gaseous Ni(CO)2(N2), name: dicarbonyl(dinitrogen)nickel | PBE0-D3(BJ)//ωB97X-D3(BJ) (remark: not checked against measurements; the double hybrid and the other functionals disagree) | ionization energy without geometry relaxation 8.05 eV | IP_ad 7.55 eV | vertical electron affinity 0.76 eV | adiabatic electron affinity EA_ad 0.96 eV | vertical detachment energy of the anion 1.02 eV
gaseous SnMe3(SiH3), name: trimethyl(silyl)tin | PBE0-D3(BJ)//ωB97X-D3(BJ) (remark: not checked against measurements) | ionization energy without geometry relaxation 9.03 eV | IP_ad 8.19 eV
gaseous GeBr4, name: germanium tetrabromide | PBE0-D3(BJ)//ωB97X-D3(BJ) | ionization energy without geometry relaxation 10.40 eV
gaseous pyridazine | CCSD(T)//ωB97X-D3(BJ) | ionization energy without geometry relaxation 9.21 eV | IP_ad 8.70 eV
gaseous AsEt, name: ethylarsenic | CCSD(T)//ωB97X-D3(BJ) (remark: not checked against measurements) | ionization energy without geometry relaxation 8.57 eV | vertical electron affinity 0.73 eV | adiabatic electron affinity EA_ad 0.81 eV | vertical detachment energy of the anion 0.79 eV
gaseous TiF2(NMe2)2, name: bis(dimethylamido)difluorotitanium | r2SCAN-D4//ωB97X-D3(BJ) (remark: not checked against measurements) | ionization energy without geometry relaxation 8.17 eV | IP_ad 7.37 eV | adiabatic electron affinity EA_ad 0.41 eV | vertical detachment energy of the anion 0.92 eV
gaseous WFCl2, name: dichlorofluorotungsten | B2GP-PLYP-D3(BJ)//ωB97X-D3(BJ) (remark: not checked against measurements) | ionization energy without geometry relaxation 8.52 eV | vertical electron affinity 1.40 eV
gaseous WCl5(NEtMe), name: pentachloro(ethylmethylamido)tungsten | B2GP-PLYP-D3(BJ)//ωB97X-D3(BJ) (remark: not checked against measurements) | ionization energy without geometry relaxation 9.60 eV | vertical electron affinity 3.16 eV | adiabatic electron affinity EA_ad 3.37 eV | vertical detachment energy of the anion 3.46 eV
gaseous AlOI, name: iodooxoaluminium | B2GP-PLYP-D3(BJ)//ωB97X-D3(BJ) (remark: not checked against measurements) | ionization energy without geometry relaxation 9.86 eV | IP_ad 9.62 eV | vertical electron affinity 0.90 eV | adiabatic electron affinity EA_ad 1.75 eV | vertical detachment energy of the anion 2.49 eV
gaseous AuMe, name: methylgold | ωB97M-V//ωB97X-D3(BJ) (remark: not checked against measurements) | ionization energy without geometry relaxation 9.27 eV | IP_ad 9.20 eV | vertical electron affinity 0.47 eV | adiabatic electron affinity EA_ad 0.57 eV | vertical detachment energy of the anion 0.63 eV
gaseous RuO3, name: ruthenium trioxide | B2GP-PLYP-D3(BJ)//ωB97X-D3(BJ) (remark: spin-contaminated) | ionization energy without geometry relaxation 11.15 eV
gaseous RuEt(CO)2, name: dicarbonyl(ethyl)ruthenium | CCSD(T)//ωB97X-D3(BJ) (remark: not checked against measurements) | ionization energy without geometry relaxation 8.44 eV | IP_ad 6.96 eV | vertical electron affinity 1.74 eV | adiabatic electron affinity EA_ad 1.94 eV | vertical detachment energy of the anion 2.07 eV
gaseous InCl(AsH3), name: (arsine)chloroindium | r2SCAN-D4//ωB97X-D3(BJ) (remark: not checked against measurements) | ionization energy without geometry relaxation 8.71 eV | IP_ad 8.21 eV | vertical electron affinity 0.44 eV | adiabatic electron affinity EA_ad 0.56 eV | vertical detachment energy of the anion 0.66 eV
gaseous SnH2(OH2), name: aquadihydridotin | r2SCAN-D4//ωB97X-D3(BJ) (remark: not checked against measurements) | ionization energy without geometry relaxation 8.14 eV | adiabatic ionization potential (cation consists of loosely bound fragments) 7.17 eV | vertical electron affinity 0.32 eV | electron affinity (adiabatic, anion in loosely held pieces) 1.23 eV | VDE of the anion (dissociated into weakly bound fragments) 1.74 eV
gaseous SI2, name: sulfur diiodide | PBE0-D3(BJ)//ωB97X-D3(BJ) (remark: not checked against measurements) | ionization energy without geometry relaxation 8.56 eV | vertical electron affinity 1.43 eV | adiabatic electron affinity EA_ad 2.26 eV | vertical detachment energy of the anion 2.98 eV
gaseous Cr(acac), name: (acetylacetonato)chromium | r2SCAN-D4//ωB97X-D3(BJ) (remark: not checked against measurements) | ionization energy without geometry relaxation 6.05 eV | IP_ad 5.50 eV | vertical electron affinity 0.63 eV | adiabatic electron affinity EA_ad 0.75 eV | vertical detachment energy of the anion 1.06 eV
gaseous AlH2(NEtMe2), name: (ethyldimethylamine)dihydridoaluminium | CCSD(T)//ωB97X-D3(BJ) (remark: not checked against measurements) | ionization energy without geometry relaxation 5.99 eV | IP_ad 5.06 eV | adiabatic electron affinity EA_ad 0.29 eV | vertical detachment energy of the anion 0.79 eV
gaseous HfEtCl3, name: trichloro(ethyl)hafnium | PBE0-D3(BJ)//ωB97X-D3(BJ) (remark: not checked against measurements) | ionization energy without geometry relaxation 9.79 eV | IP_ad 8.95 eV | vertical electron affinity 0.25 eV | adiabatic electron affinity EA_ad 0.73 eV | vertical detachment energy of the anion 1.80 eV
gaseous Si2H5, name: disilanyl radical | r2SCAN-D4//ωB97X-D3(BJ) (remark: not checked against measurements) | ionization energy without geometry relaxation 8.51 eV | vertical electron affinity 1.07 eV | adiabatic electron affinity EA_ad 1.71 eV | vertical detachment energy of the anion 2.31 eV
gaseous Bi(vinyl)3, name: trivinylbismuth | PBE0-D3(BJ)//ωB97X-D3(BJ) (remark: not checked against measurements) | ionization energy without geometry relaxation 8.30 eV | IP_ad 7.84 eV
gaseous BCl2(NMe3), name: dichloro(trimethylamine)boron | r2SCAN-D4//ωB97X-D3(BJ) (remark: not checked against measurements) | ionization energy without geometry relaxation 6.47 eV | IP_ad 5.31 eV | electron affinity (adiabatic, anion in loosely held pieces) -0.10 eV | VDE of the anion (dissociated into weakly bound fragments) 2.03 eV
gaseous GeMe(vinyl), name: methyl(vinyl)germanium | ωB97M-V//ωB97X-D3(BJ) (remark: not checked against measurements) | ionization energy without geometry relaxation 8.28 eV | IP_ad 7.84 eV | vertical electron affinity 0.54 eV | adiabatic electron affinity EA_ad 0.70 eV | vertical detachment energy of the anion 0.78 eV
gaseous CF3CN, name: trifluoroacetonitrile | B2GP-PLYP-D3(BJ)//ωB97X-D3(BJ) | ionization energy without geometry relaxation 14.29 eV | IP_ad 13.78 eV | adiabatic electron affinity EA_ad 0.00 eV
gaseous TiCl(OH)2, name: chlorodihydroxotitanium | CCSD(T)//ωB97X-D3(BJ) (remark: not checked against measurements; a large triples correction) | ionization energy without geometry relaxation 8.20 eV
gaseous ScH2, name: scandium dihydride | r2SCAN-D4//ωB97X-D3(BJ) (remark: not checked against measurements) | ionization energy without geometry relaxation 6.85 eV | vertical electron affinity 0.77 eV | adiabatic electron affinity EA_ad 0.83 eV | vertical detachment energy of the anion 0.86 eV
gaseous PtOCl2, name: dichlorooxoplatinum | r2SCAN-D4//ωB97X-D3(BJ) (remark: not checked against measurements; a ground state's spin is unsure; lacks the spin-orbit correction) | ionization energy without geometry relaxation 10.15 eV
gaseous NiClBr, name: bromochloronickel | r2SCAN-D4//ωB97X-D3(BJ) (remark: not checked against measurements) | ionization energy without geometry relaxation 10.40 eV | adiabatic electron affinity EA_ad 2.65 eV
gaseous PCl2Br, name: bromodichlorophosphine | ωB97M-V//ωB97X-D3(BJ) | ionization energy without geometry relaxation 10.20 eV
gaseous HfCl3(NCO), name: trichloro(isocyanato)hafnium | B2GP-PLYP-D3(BJ)//ωB97X-D3(BJ) (remark: not checked against measurements) | ionization energy without geometry relaxation 11.61 eV | IP_ad 11.19 eV | vertical electron affinity 0.45 eV | adiabatic electron affinity EA_ad 1.11 eV | vertical detachment energy of the anion 2.33 eV
gaseous InCl3(NMe3), name: trichloro(trimethylamine)indium | r2SCAN-D4//ωB97X-D3(BJ) (remark: not checked against measurements) | ionization energy without geometry relaxation 9.98 eV | adiabatic ionization potential (cation consists of loosely bound fragments) 8.67 eV | adiabatic electron affinity EA_ad 1.43 eV | vertical detachment energy of the anion 2.50 eV
gaseous SiMe2Et, name: ethyldimethylsilicon | PBE0-D3(BJ)//ωB97X-D3(BJ) (remark: not checked against measurements) | ionization energy without geometry relaxation 7.21 eV | IP_ad 6.15 eV | vertical electron affinity 0.22 eV | vertical detachment energy of the anion 1.30 eV
gaseous ScI, name: scandium monoiodide | PBE0-D3(BJ)//ωB97X-D3(BJ) (remark: not checked against measurements; a ground state's spin is unsure) | ionization energy without geometry relaxation 6.46 eV | IP_ad 6.44 eV | adiabatic electron affinity EA_ad 1.19 eV